compound, symmetry, method, result
Ba4In2F, I4/mmm, DFT (r2SCAN), volume per atom 39.6 Å^3/atom
Ti2V4C3P3, C2/c, DFT (r2SCAN), interband ε2 at 3 eV 15; interband ε2 at 5 eV 12
NaCo5S8, C2/m, DFT (r2SCAN), me* along b 0.72 m0; c-axis electron effective mass 2.2 m0; conduction-band effective mass along the bc-plane normal 2.9 m0
AmCe4N5, No. 139, DFT (r2SCAN), net magnetization 0.64 T; degree of spin polarisation at the Fermi energy 70 %
ZnRuHf2, No. 123, DFT (r2SCAN), elastic stiffness C11 291 GPa; elastic stiffness C12 102 GPa; elastic stiffness C13 114 GPa; elastic stiffness C33 214 GPa; elastic stiffness C44 84.9 GPa; elastic stiffness C66 91.1 GPa
TaSb3O8, No. 7, DFT (r2SCAN), bulk modulus B 91 GPa
V2Cr2OF6, No. 227, hybrid DFT (HSE06), calculated Eg (direct) 2.16 eV
Cs2MnV2O6Br2, Cmm2, r²SCAN+U, splitting between the top valence band and the next same-spin band 0.20 eV
ZnMgSe2, No. 160, r²SCAN+rVV10, elastic stiffness C11 93.3 GPa; elastic stiffness C12 42.4 GPa; elastic stiffness C13 36.9 GPa; elastic stiffness C33 103 GPa; elastic stiffness C44 17.7 GPa; elastic stiffness C14 -8.1 GPa
Co3NiBaO8, No. 166, r²SCAN+U, conduction-band effective mass 1.20 m0
C12H8FN3, No. 2, r²SCAN + SOC, spin-orbit-induced spin splitting in the valence band 0.00 meV; linear-in-k valence-band spin-splitting parameter 0.00 eV Å; CB spin splitting 0.00 meV; spin-splitting coefficient α for conduction electrons 0.00 eV Å
Pu3CaK4O12, No. 229, r²SCAN+U, E_above_hull 0.0 meV/atom; crystallographic density Dx 6.03 g/cm^3
GaRu2Mg2, No. 127, DFT (r2SCAN), plasma energy ħω_p 3.18 eV; root-mean-square Fermi velocity 3.37 ×10⁵ m/s; interconnect figure of merit ρλ 19.7 ×10⁻¹⁶ Ω m²; minimum plasma energy ħω_p 2.86 eV; largest intraband plasma frequency 3.75 eV; ρλ along the most favorable axis 14.8 ×10⁻¹⁶ Ω m²
FeSrKF6, No. 149, r²SCAN+U, ΔE to next CB (same spin) 0.00 eV; hole DOS effective mass 40 m0; effective density of states in the valence band at room temperature 6.4e+21 cm^-3; splitting between the top valence band and the next same-spin band 0.00 eV
Ga2RhLa8, No. 12, DFT (r2SCAN), interband ε2 at 0.5 eV 91; interband ε2 at 0.75 eV 54; interband ε2 at 1 eV 44; interband ε2 at 1.25 eV 39; interband ε2 at 1.5 eV 35; interband ε2 at 2 eV 25
Co3NiSe8, No. 12, r²SCAN+rVV10, L* 76; a* value 0.00; b* 0.00; chroma in the CIE L*a*b* colour space 1